DFT results

Y$_{2}$Ni$_{2}$Ag in Cmmm by r2SCAN meta-GGA -> 4d-projected electron count per Y site in the occupied bands 2.2, occupied Y 4d band center relative to the Fermi level -2.21 eV, 3d-projected electron count per Ni site in the occupied bands 8.9, occupied Ni 3d band center relative to the Fermi level -1.88 eV, 4d-projected electron count per Ag site in the occupied bands 9.8, occupied Ag 4d band center relative to the Fermi level -5.08 eV
Li$_{15}$Si$_{4}$ in I-43d by r2SCAN meta-GGA -> 3p-projected electron count per Si site in the occupied bands 4.2, occupied Si 3p band center relative to the Fermi level -1.18 eV